Calculated properties

r2SCAN gives ordered ZnSi₀.₅Ge₀.₅P₂ (space group I4̄) a reciprocal of the direction-averaged inverse hole effective mass of 0.271 mₑ.

MACE-MPA-0+D3(BJ) (machine-learned potential) gives a Ga-on-Zn substitution (GaZn) in zinc silicon nitride (space group R3m) (sublattice concentration 1/7) a substitution energy E_sub of -0.59 eV.